Calculated properties

[HISS] an Al vacancy near the interface of Al2O3 on Al0.25Ga0.75N(0001), 6.0 Å into the Al0.25Ga0.75N from interface 1, the Ga face, (0001), of Al0.25Ga0.75N against Al2O3, at a site bonded to 4 N (remark: one site in one model; the defect moves or rebonds away from this site; a broken-symmetry spin state; the same calculation in HSE06 missed its lab check): U_eff = E(q+1) + E(q−1) − 2E(q) at q = +2 = -0.43 eV, U_eff = E(q+1) + E(q−1) − 2E(q) at q = +1 = 0.62 eV
[HISS] near-interface N vacancy in Al2SiO5/GaN(0001), 4.1 Å into the GaN from interface 1, the Ga face, (0001), of GaN against Al2SiO5, at a site bonded to 4 Ga (remark: one site in one model; shallow levels aren't counted): most stable defect charge state with the Fermi energy at the valence-band maximum of GaN = 3 e, stable charge state at the CBM of GaN = -1 e